| Formula | Space group | Case | Functional | Remark | Result |
|---|---|---|---|---|---|
| As2O3F4 | C2/c | - | r²SCAN | - | magnetic moment 0.00 μ_B/atom |
| B₂O₃ | Cc | - | HSE | - | calculated E_g (direct) 8.22 eV |
| Y2W2O7 | Imma | - | r²SCAN+U | - | mean atomic volume 12.5 Å3/atom |
| AgZnGaSe₃ | Cm | (100) surface | r²SCAN+rVV10 | may be polar | surface energy 0.62 J/m² |